First-principles data

ordered AlSb₀.₇₅As₀.₂₅ (#215), potassium replacing aluminum, ordered alloy; r²SCAN+rVV10; Bader charge of the K atom (defect charge +1): 0.75 e; Bader charge of the K atom (defect charge -1): 0.72 e; Bader charge of the K atom (defect charge -2): 0.72 e
ZrO2 (Pca21), K on Zr's site; r2SCAN meta-GGA; Bader charge of the K atom (defect charge +1): 0.83 e
ordered Mg₀.₅Zn₀.₅Se (#115), potassium replacing zinc, ordered alloy; r²SCAN+rVV10; Bader charge of the K atom (defect charge -1): 0.77 e